- (010)-oriented V₂Ti₂O₇ surface (space group P1̄, triclinic), 10.0 Å thin film: PBEsol workfunction 5.18 eV
- Bi₅SbSe₃Te₆, Se_Te (q = 0) defect (site 4 of 6) in a sheet, supercell of 30 atoms: HISS+SOC (remark: doubtful) ionization potential (IP) 5.88 eV
- MnAl₅ (space group P2₁/m, monoclinic), Alᵢ (q = 0) defect, supercell of 36 atoms: r2SCAN DOS within ~0.4 eV of EF 0.424 states/eV per atom
- CoNi₃Ge₂Si₂ (space group Amm2, orthorhombic): N12 DOS within ~0.4 eV of EF 0.269 states/eV per atom
- Mn₃FePt₄Ni₅ (space group Cm, monoclinic): PBEsol (remark: not the ground state) average volume per atom 12.5 Å^3/atom
- Cr2GaC MAX phase (space group P63/mmc): r²SCAN+rVV10 DOS within ~0.4 eV of EF 0.804 states/eV per atom
- (001)-oriented cadmium telluride surface (space group P4₂/mnm, tetragonal), 11.5 Å thin film: vdW-DF-cx (remark: doubtful: it includes the strain energy of another functional's geometry) E_surf 0.34 J/m2
- CaPdIn₅ (space group P4/mmm, tetragonal): rev-vdW-DF2 DOS within ~0.4 eV of EF 0.363 states/eV per atom